compound; symmetry; theory; ΔHf [eV atom⁻¹]
Bi2TaBa3As3; P6_3/mcm; r²SCAN; -0.94
SnRuLa; Pnma; r²SCAN; -0.61
RbPbBr3; R-3; r2SCAN+rVV10; -1.41
V2OF5; P1; r2SCAN+rVV10; -3.18
AgMgF5; P21/m; r²SCAN; -2.24
TiZr; P6/mmm; r²SCAN; 0.05
CrVMoO7; R3; r2SCAN+U; -2.17
Pt3Ni3V2; R-3m; r²SCAN; -0.33
Rb2ZrAs2; Ibam; HSE06; -0.79
CoCuK2O4; I-4; r²SCAN; -1.28
Th2GeO2; P-3m1; r²SCAN; -2.74
BiLa4O4I; Cmmm; r2SCAN+rVV10; -3.13
PbCdCa2; Fm-3m; r²SCAN; -0.59
IrAgF7; C2; r²SCAN; -1.55
PrB6; Pm-3m; GGA-PBE; -0.48
TlCu2C3N3; Cm; r²SCAN; 0.33